First-principles data

ordered RuGa₀.₅Al₀.₅ (space group Fm-3m, #225)
functional: HISS
near-Fermi-level density of states (DOS, window half-width ≈ 0.2 eV): 0.568 states/eV per atom
average Fermi velocity: 6.879 10⁵ m/s